DFT results

compound  space group  case  theory  result
ordered Cd0.5Zn0.5PbAs2  I-4  -  r2SCAN  lowest optical phonon frequency at Γ (imaginary shown as negative) 43.90 cm^-1
WV2  I4/mmm  -  HISS  calculated electronic band gap 0.0 eV
Zn3Ag2  R-3m  -  r²SCAN+SOC  density of states within about 0.2 eV of the Fermi energy 0.205 states/eV per atom
Hg2Cd3MgTe6  P3m1  -  LDA  E_f -0.4 eV/atom
SnIn2Cu3Au3Pd3  P-1  -  PBEsol  density of states within about 0.4 eV of the Fermi energy 0.375 states/eV per atom; Voigt–Reuss–Hill shear modulus 32.17 GPa; VRH-averaged elastic modulus E 90.16 GPa; maximum zone-centre vibrational frequency of the computational cell 198.3 cm^-1; mixing enthalpy with respect to Pmmm PdAuCuIn and Pmmm PdAuCuSn -0.400 meV/atom; Hill-averaged Poisson ratio 0.402
Al5In2As6Sb  R3m  (0001) in-plane biaxial strain of -2.25%, no out-of-plane cell relaxation  r²SCAN+D3(BJ)  E_strain 13.47 meV/atom; average in-plane stress (tensile positive) -3.935 GPa
Ag2Zn5Al  I4/mmm  -  r²SCAN+SOC  atomic volume 15 Å3/atom
trinickel silicide  P63/mmc  -  PBEsol  density of states within about 0.2 eV of the Fermi energy 0.602 states/eV per atom